1. Sn$_{6}$S$_{3}$Se$_{2}$Te [No. 123]: PBEsol (remark: doubtful: it includes the strain energy of another functional's geometry) formation energy from the elements -0.43 eV per atom
2. Sc2Y3GaN6 [P4mm]: SevenNet-0 (machine-learned potential) formation energy from the elements -1.47 eV per atom
3. TaMnPb$_{2}$Si$_{2}$ [No. 12]: SCAN (remark: doubtful: it includes the strain energy of another functional's geometry) formation energy from the elements 0.33 eV per atom
4. ScGaSe2Te [R3m]: PBE+D3(BJ) formation energy from the elements -0.87 eV per atom
5. YSc2As3 [P4/mmm]: PET-MAD-S 1.6 (machine-learned potential) formation energy from the elements -1.65 eV per atom
6. TaHf$_{2}$ [No. 227]: r²SCAN (remark: doubtful: it includes the strain energy of another functional's geometry) formation energy from the elements 0.56 eV per atom
7. InAlO3 [Pm-3m]: revPBE formation energy from the elements -1.73 eV per atom
8. V4ZnC3 [P63/mmc]: PBEsol formation energy from the elements -0.51 eV per atom
9. WCoPtNi [No. 47]: SevenNet-l3i5 (machine-learned potential) formation energy from the elements -0.16 eV per atom
10. Sc$_{5}$Al$_{3}$N$_{8}$ [No. 187]: WC (remark: doubtful: it includes the strain energy of another functional's geometry) formation energy from the elements -1.64 eV per atom
11. In$_{2}$GaAlO$_{6}$ [No. 146]: RPBE formation energy from the elements -1.77 eV per atom
12. ZrHf$_{3}$N$_{4}$ [No. 65]: revPBE (remark: doubtful: it includes the strain energy of another functional's geometry) formation energy from the elements -1.76 eV per atom
13. Pt5CoSi2Ge [Amm2]: PET-OMat-S (machine-learned potential) formation energy from the elements -0.50 eV per atom
14. Mn2AgAl [P4/mmm], spins ferromagnetic: PBEsol formation energy from the elements 0.11 eV per atom
15. ZrMoN$_{2}$ [No. 164]: WC (remark: doubtful: it includes the strain energy of another functional's geometry) formation energy from the elements -1.02 eV per atom
16. InAlPAs [No. 25]: PBE formation energy from the elements -0.38 eV per atom
17. YGaO$_{3}$ [No. 156]: r²SCAN (remark: doubtful: it includes the strain energy of another functional's geometry) formation energy from the elements -2.80 eV per atom
18. Pd$_{2}$NiGe$_{2}$Si [No. 115]: LDA (remark: doubtful: it includes the strain energy of another functional's geometry) formation energy from the elements -0.36 eV per atom
19. HfTiSe$_{4}$ [No. 65]: r²SCAN formation energy from the elements -1.27 eV per atom
20. CuAl$_{2}$CGe [No. 156]: PBEsol (remark: doubtful: it includes the strain energy of another functional's geometry) formation energy from the elements 0.28 eV per atom
21. Hg4SSeTe2 [Pm, No. 6]: SevenNet-0 (machine-learned potential) formation energy from the elements -0.16 eV per atom
22. Ba$_{2}$BiVO$_{6}$ [No. 123]: LDA (remark: doubtful: it includes the strain energy of another functional's geometry) formation energy from the elements -2.51 eV per atom
23. Be$_{2}$TaVP$_{2}$ [No. 187]: PBEsol formation energy from the elements -0.27 eV per atom
24. GaBi [P63/mmc]: PBE (remark: doubtful: it includes the strain energy of another functional's geometry) formation energy from the elements 0.15 eV per atom
25. InAlSb$_{2}$ [No. 8]: MACE-MPA-0 (machine-learned potential) formation energy from the elements 0.04 eV per atom
26. Ca$_{2}$Ni$_{3}$Si$_{2}$ [No. 51]: PBE formation energy from the elements -0.56 eV per atom
27. Ti$_{4}$Pt$_{3}$NiSi$_{8}$ [No. 6]: PBE formation energy from the elements -0.49 eV per atom
28. AgZn$_{5}$AlSn [No. 160]: PBE+D3(BJ) formation energy from the elements 0.11 eV per atom
29. alpha-quartz SiO2 [P3221]: r2SCAN+rVV10 (remark: doubtful: it includes the strain energy of another functional's geometry) formation energy from the elements -3.08 eV per atom; vs lab value: formation enthalpy -910.94 kJ/mol (alpha, 298 K)
30. HgCu$_{2}$ [No. 164]: PET-OMAD-S (machine-learned potential) formation energy from the elements 0.21 eV per atom
31. Li4MoRu3P4 [Amm2]: PBE formation energy from the elements -0.61 eV per atom
32. colquiriite LiCAF: LDA (remark: doubtful: it includes the strain energy of another functional's geometry) formation energy from the elements -3.78 eV per atom